Calculated properties

r2SCAN+rVV10 with independent particles and HSE06's gap, at long wavelengths gives Cs2CdI2Cl2 (space group I4/mmm) (gap: HSE06, wavelength: 589, thickness: 500) an index of refraction n(λ → ∞) at the independent-particle level of 1.85 and an independent-particle birefringence Δn in the long-wavelength limit of 0.081. r2SCAN with independent particles and HSE06's gap, at long wavelengths gives silver gold sulfide (Ag5Au3S4) (space group R-3m) (gap: HSE06, wavelength: 800, thickness: 500) an index of refraction n(λ → ∞) at the independent-particle level of 2.93 and an independent-particle birefringence Δn in the long-wavelength limit of 0.014. r2SCAN with independent particles and HSE06's gap, at long wavelengths gives K3Si3B2O10Cl (space group P1) (gap: HSE06, wavelength: 589, thickness: 500) an index of refraction n(λ → ∞) at the independent-particle level of 1.58 and an independent-particle birefringence Δn in the long-wavelength limit of 0.014. r2SCAN+rVV10 with independent particles and HSE06's gap, at long wavelengths gives Cs2BeGeSe4 (space group Fddd) (gap: HSE06, wavelength: 345, thickness: 500) an index of refraction n(λ → ∞) at the independent-particle level of 2.09 and an independent-particle birefringence Δn in the long-wavelength limit of 0.149. r2SCAN with independent particles and HSE06's gap, at long wavelengths predicts that sodium indium zirconium bromide (NaInZrBr6) (space group R3) (gap: HSE06, wavelength: 589, thickness: 500) has an index of refraction n(λ → ∞) at the independent-particle level of 2.10 and an independent-particle birefringence Δn in the long-wavelength limit of 0.130. r2SCAN+rVV10 with independent particles and HSE06's gap, at long wavelengths predicts that CsIO3 (cesium iodate) (space group R3m) (gap: HSE06, wavelength: 589, thickness: 500) has an index of refraction n(λ → ∞) at the independent-particle level of 1.90 and an independent-particle birefringence Δn in the long-wavelength limit of 0.168. r2SCAN+rVV10 with independent particles and G0W0's gap, at long wavelengths predicts that Cs2SCl5 (space group P4/mmm) (gap: G0W0, wavelength: 589, thickness: 500) has an index of refraction n(λ → ∞) at the independent-particle level of 2.05 and an independent-particle birefringence Δn in the long-wavelength limit of 0.328. r2SCAN+rVV10 with independent particles and G0W0's gap, at long wavelengths gives BaMgAs2O7 (space group P2_1/c) (gap: G0W0, wavelength: 205, thickness: 500) an index of refraction n(λ → ∞) at the independent-particle level of 1.65 and an independent-particle birefringence Δn in the long-wavelength limit of 0.014. r2SCAN with independent particles and HSE06's gap, at long wavelengths predicts that Rb3BN2 (space group R-3c) (gap: HSE06, wavelength: 589, thickness: 500) has an index of refraction n(λ → ∞) at the independent-particle level of 1.84 and an independent-particle birefringence Δn in the long-wavelength limit of 0.125. r2SCAN+rVV10 with independent particles and r2SCAN+rVV10's gap, at long wavelengths predicts that cesium gold selenide (CsAuSe) (space group Cmcm) (gap: own, wavelength: 589, thickness: 500) has an index of refraction n(λ → ∞) at the independent-particle level of 2.28 and an independent-particle birefringence Δn in the long-wavelength limit of 0.412. r2SCAN with independent particles and HSE06's gap, at long wavelengths gives Al3AsS3 (space group Pmm2) (gap: HSE06, wavelength: 589, thickness: 500) an index of refraction n(λ → ∞) at the independent-particle level of 2.29 and an independent-particle birefringence Δn in the long-wavelength limit of 0.015. r2SCAN with independent particles and HSE06's gap, at long wavelengths gives GeS2 (germanium disulfide) (space group Cmc2_1) (gap: HSE06, wavelength: 589, thickness: 500) an index of refraction n(λ → ∞) at the independent-particle level of 2.31 and an independent-particle birefringence Δn in the long-wavelength limit of 0.033. In the lab, GeS2 (amorphous) shows a refractive index of 2.2 (at 589 nm).